formula; method; remark; result
Mo3Cr on top of a-ZrO2; DFT (r2SCAN); a learned potential made the glass; "electrode work function (WF) after interface cleavage 4.120 eV; work of separation with slabs frozen at the interface geometry 2.947 J m⁻²"
crystalline HfW on amorphous HfO2 with 2 O/nm² between them; DFT (r2SCAN); a learned potential made the glass; "electrode work function (WF) after interface cleavage 4.377 eV; work of separation with slabs frozen at the interface geometry 3.498 J m⁻²"
crystalline HfWC2 on top of a-HfO2; DFT (r2SCAN); a learned potential made the glass; "electrode work function (WF) after interface cleavage 3.441 eV; work of separation with slabs frozen at the interface geometry 2.073 J m⁻²"
crystalline Cr3Mg on top of a-HfO2, with 7 interfacial O atoms per nm²; DFT (r2SCAN); a learned potential made the glass; "electrode work function (WF) after interface cleavage 3.825 eV; work of separation with slabs frozen at the interface geometry 2.977 J m⁻²"
largely disordered AgPb on top of a-ZrO2, with 7 interfacial O atoms per nm²; DFT (r2SCAN); a learned potential made the glass; electrode work function (WF) after interface cleavage 4.441 eV
crystalline Au on top of a-ZrO2, with 7 interfacial O atoms per nm²; DFT (r2SCAN); a learned potential made the glass; "electrode work function (WF) after interface cleavage 6.596 eV; work of separation with slabs frozen at the interface geometry 2.392 J m⁻²"
TiSi3 on amorphous HfO2; DFT (r2SCAN); a learned potential made the glass; "electrode work function (WF) after interface cleavage 4.320 eV; work of separation with slabs frozen at the interface geometry 1.819 J m⁻²"
crystalline Hf3MoN4 on amorphous ZrO2 with 4.5 O/nm² between them; DFT (r2SCAN); a learned potential made the glass; electrode work function (WF) after interface cleavage 5.762 eV
crystalline Ti3MoN4 on amorphous Al2O3 with 7 O/nm² between them; DFT (r2SCAN); a learned potential made the glass; electrode work function (WF) after interface cleavage 6.101 eV
crystalline WZrN2 on amorphous HfO2 with 4.5 O/nm² between them; DFT (r2SCAN); a learned potential made the glass; electrode work function (WF) after interface cleavage 5.388 eV
crystalline Re3W on amorphous ZrO2; DFT (r2SCAN); a learned potential made the glass; "electrode work function (WF) after interface cleavage 4.938 eV; work of separation with slabs frozen at the interface geometry 2.854 J m⁻²"
crystalline MoW on top of a-Al2O3, with 7 interfacial O atoms per nm²; DFT (r2SCAN); a learned potential made the glass; "electrode work function (WF) after interface cleavage 5.412 eV; work of separation with slabs frozen at the interface geometry 1.699 J m⁻²"
Ir3Os on top of a-ZrO2; DFT (r2SCAN); a learned potential made the glass; "electrode work function (WF) after interface cleavage 5.054 eV; work of separation with slabs frozen at the interface geometry 1.962 J m⁻²"
crystalline NbTiC2 on amorphous HfO2 with 7 O/nm² between them; DFT (r2SCAN); a learned potential made the glass; electrode work function (WF) after interface cleavage 5.301 eV
crystalline Hf3Pd on amorphous Al2O3; DFT (r2SCAN); a learned potential made the glass; "electrode work function (WF) after interface cleavage 3.798 eV; work of separation with slabs frozen at the interface geometry 3.955 J m⁻²"
Ir3Pt on top of a-Al2O3; DFT (r2SCAN); a learned potential made the glass; "electrode work function (WF) after interface cleavage 5.266 eV; work of separation with slabs frozen at the interface geometry 1.274 J m⁻²"